Calculated properties

formula & symmetry & case & method & mean density of states in a window of roughly ±0.4 eV centred on E$_F$ [states/eV per atom] \\
\hline
Ti4Si3Ge & Fmmm & - & LDA (VWN) & 0.645 \\
Ge (germanium) & Ia$\bar{3}$ & - & GFN1-xTB (tight binding) & 0.206 \\
AuSn$_4$ & C2/c & neutral interstitial O atom (O$_{\mathrm{i}}$), 30-atom host supercell & SCAN & 0.369 \\
Sr$_2$CuO$_2$Br$_2$ & I4/mmm & - & PBE+D4 & 0.131 \\
GaSb & I-4m2 & Sn substituting for Ga, 25% Sn & PW91 & 0.448 \\
Nb$_2$CAs MAX phase & - & neutral interstitial H atom (H$_{\mathrm{i}}$), 32-atom host supercell & GGA-PBEsol & 0.355 \\
Hg (mercury) & P6/mmm & substitutional Mg (MgHg) (11-fold site), 1 of 27 replaced & GGA-PBE & 0.273 \\
CuO (cupric oxide) & P4$_2$/mmc & N dopant on an O site (NO), 12.5% N-doped & GGA-PBE & 0.521 \\